DFT results

InAl₂N₃ [No. 156] (-4.5% (0001) biaxial strain) was studied in PET-OMat-S (machine-learned potential), where its energy relative to the unstrained structure equals 61.62 meV per atom and its mean in-plane stress σ∥ (positive = tensile) equals -18.99 GPa.